According to DFT-r2SCAN, HfZnN2 (space group Pna21) has a binding energy of a hydrogen-like donor of 56.5 meV, an orbital radius of a hydrogen-like donor of 10.9 Å and a static permittivity that screens a point charge of 11.6. According to DFT-r2SCAN, the (021) face of Pd3Sb (space group Pmmn) has a work function of 4.8 eV. At the DFT-r2SCAN level, Al7Cu24Mg (space group Imm2) shows an energy of formation of -0.2 eV/atom. According to DFT-r2SCAN, Sn in dilute solid solution in MoGe2 (space group Pnma) has a heat of solution of Sn on Ge's site of 0.47 eV, a heat of solution of Sn on Ge's site at saturation of 0.47 eV and a change of volume by one atom of Sn on Ge's site of 6.6 Å³. According to r2SCAN+U, Mn9Cu6O20 (space group Cm) has a volume of 10 Å³/atom. At the DFT-r2SCAN level, orthorhombic TaLaO4 (remark: no self-trapped carrier was found) shows an electron self-trapping energy of 0.00 eV. According to DFT-r2SCAN, a Va_{O}⁰ center in Al5Sc3O12 (space group Ia-3d) has a change of the net moment by a vacancy of 0.00 μB. At the r2SCAN+rVV10 level, the (100) face of PaB12 (space group Fm-3m) shows a surface energy of 3.4 J/m2. According to a learned potential, InZnAsTe (space group R3m) (pair: In Zn) has a cost of the cheapest exchange of two atoms by a learned potential, in cells that it relaxed and DFT didn't of 0.38 eV and a height of the lowest other order in the smallest cells, or in any if it lies clearly below the crystal, by a learned potential, in cells that it relaxed and DFT didn't of 37 meV per atom. At the DFT-r2SCAN level, the (010) face of MoZr7Sr8O24 (space group P-1) shows a surface energy of 1.4 J/m2. According to DFT-r2SCAN, Au4Sc (space group I4/m) has a volume of 18 Å³/atom. According to r2SCAN+rVV10, AlLa3O6 (space group Cmc21) has a net moment of 0.0 μB/atom. According to r2SCAN+rVV10, In2ZnTe4 (space group I-4) has a bulk modulus of 32 GPa. At the DFT-r2SCAN level, Cd3O6S (space group P-1) shows a net moment of 0.0 μB/atom. According to DFT-r2SCAN, Sc4Ge3 (space group I-43d) has an elongation of the equilibrium shape of 1, a flatness of the equilibrium shape of 1, a mean surface energy of the equilibrium shape of 1.46 J/m², a formation energy of a 5 nm particle of -0.705 eV per atom, a sphericity of the equilibrium shape of 0.98 and a share of the equilibrium shape on {100} of 18.6 %. At the DFT-r2SCAN level, the (010) face of ZnAg2SiTe3S (space group Cm) shows an adsorption energy of whole CH4 in r2SCAN of -0.11 eV. According to DFT-HSE06, GaInAg2SeS3 (space group P1) has a complexity factor of the holes in HSE06 of 1.3, a hole mass in HSE06, in the lightest direction of 0.47 mₑ, a hole mass in HSE06, in the heaviest direction of 1.50 mₑ, a least vertical distance from the holes' band to the next, near its edge, in HSE06 of 0.10 eV, an assured complexity factor of the holes in HSE06 of 1.3 and an assured density-of-states mass of the holes in HSE06 of 0.98 mₑ. At the DFT-r2SCAN level, AlFe3Sc2 (space group P63/mmc) shows a lead of the lowest order, collinear or not, over parallel spins of 22 meV per magnetic atom. According to DFT-r2SCAN, the (10-12) face of Y2CTe (space group P63/mmc) has a surface energy of 0.9 J/m2. According to DFT-HSE06, ZrSiO4 (space group F-43m) has a calculated least direct gap of 6.38 eV. At the DFT-r2SCAN level, Ru16CuBa7O48 (space group Cm) shows a largest atomic moment of 1.37 μB and a magnetisation of 0.01 T. According to r2SCANh, Ca3Mo2O7 (space group Cmc21) has a calculated least direct gap of 1.40 eV and a density of 4.68 g/cm³. At the TASK level, AlInO3 (space group P63/mmc) shows a calculated excess of the least direct gap over the band gap in TASK of 0.29 eV. According to DFT-r2SCAN, Ru2SrP2 (space group I4/mmm) has an energy of formation of -1.0 eV/atom.